Calculated properties

Crystal; Symmetry; Case; measured; Method; Remark; Result
WNi2; P6/mmm; -; -; rMS-RPBEl; -; atomic volume 12.1 A^3/atom
MgIn2GeN4; I-42m; -; -; LDA; -; calculated minimum direct band gap 0.866 eV
CuHf3N4; Pm-3m; -; -; HSE06; doubtful: it includes the strain energy of another functional's geometry; E_f -1.29 eV per atom
TcPd2PtO6; Cmmm; -; -; PBEsol; -; compression modulus 211 GPa
HgZn3S3Te; R3m; -1.6% uniaxial strain along [1-100]; -; PET-MAD-S 1.6+D3(BJ) (machine-learned potential); -; minimum optical phonon frequency ω_min at the Γ point (imaginary modes negative) 13.98 cm^-1
Mg3Sn2ZnO6; Pm; -; -; rVV10; -; minimum optical phonon frequency ω_min at the Γ point (imaginary modes negative) 71.93 cm^-1
TiMo3; Immm; -; -; HSE06; -; atomic volume 15.4 A^3/atom
In2GeS; I-42d; -; -; HSE06; -; atomic volume 27.9 A^3/atom
MgLaSn; P6_3/mmc; -; -; SevenNet-0 (machine-learned potential); -; atomic volume 28.6 A^3/atom
TiVSn2O8; Immm; -; -; HSE06; -; mean separation ⟨d⟩ between titanium and its 6 closest neighbors 1.957 Å
YAgS2; P3m1; -; -; PBEsol on HSE06 bands + spin-orbit coupling; -; "directionally averaged electron mobility at room temperature 16.80 cm2/V·s; basal-plane electron mobility at room temperature 19.44 cm2/V·s; c-axis electron mobility at room temperature 11.52 cm2/V·s; μ_p at room temperature (isotropic average) 14.15 cm2/V·s; in-plane (ab) hole mobility at room temperature 8.946 cm2/V·s; c-axis μ_p at room temperature 24.56 cm2/V·s"
cubic dicalcium silicide; -; +1.5% uniaxial strain along [001]; unstrained Ca2Si (Pnma): band gap = 0.9 eV (298 K, from conductivity slope or optical absorption edge, not stated which); M05; -; calculated E_gap 1.66 eV